DFT results

formula & symmetry & system & functional & remark & on-site force constant of N (softest direction) [eV/Å²] & on-site force constant of N (intermediate direction) [eV/Å²] & on-site force constant of N (stiffest direction) [eV/Å²] \\
\hline
diamond cubic Si & Fd-3m & N on Si's site, neutral, 1 unpaired electron, N relaxed off the site & PBEsol & from a small supercell, whose images affect the defect strongly; sensitive to a small gap between the defect's levels & 3.6 & 17.7 & 17.7 \\